Computed values

Formula  Symmetry  System  Theory  Remark  d(Cd–Si) for the 3 closest Si atoms [angstrom]  Cd–Si stretching force constant for the 3 nearest Si neighbors [eV/Å²]  d(Cd–Si) for the 4th nearest Si atom [angstrom]  Spring constant along the line from cadmium to the 4th closest silicon atom [eV/Å²]
3C-silicon carbide  F-43m  Cd at the C position, charge state +1, 3 unpaired electrons  DFT (PBEsol)  its small supercell probably lowers the symmetry; from a small supercell, whose images affect the defect strongly  2.31  11.4  2.32  10.6